First-principles data

The (001) surface of PuSi (Pnma) (5.6 Å film) was studied in r²SCAN, where its work function φ equals 3.47 eV.

Within r²SCAN, BaIrS2 (Cmcm) is found to have a mean atomic volume of 24.9 Å³/atom.

The (010) facet of Cd2Pb2S3Te (Cm) (6.1 Å slab) was studied in HSE, where its ionisation energy equals 5.49 eV.

A neutral Te-on-Cr antisite in MnCr2TeO8 (Cmmm) (24-atom cell) was studied in HISS (remark: not the ground state), where its net spin magnetic moment per cell equals 12 μ_B and its largest local magnetic moment (spin contribution) equals 2.513 μ_B.

Within GGA-PBEsol, Hg substituting for Tl (site 1 of 2) in CsRbTl2I4 (P2/m) (1 in 8) is found to have a net spin magnetic moment per cell of 1 μ_B and a largest local magnetic moment (spin contribution) of 0.396 μ_B.

A neutral Ba vacancy defect (site 2 of 2) in Ba2SSe3 (P1) (36 atoms per supercell) was studied in r²SCAN, where its average outward displacement of the defect's nearest neighbors equals -0.002 Å and its maximum change in position of a host atom equals 0.184 Å.

Within DSH, a neutral Al vacancy (site 3 of 3) in InGaAl3N5 (Cm) (30-atom cell) (remark: doubtful) is found to have a calculated max. energy gap near E_F of 1.343 eV.

Within r²SCAN, Co2PtAl4 (C2/m) is found to have a cell length a of 7.068 Å, a lattice constant b of 4.079 Å, a c lattice constant of 6.923 Å, a theoretical density of 7.447 g/cm³, an average nearest-neighbor distance of 2.425 Å and an average bond length from Pt to its 11 closest atoms of 2.646 Å.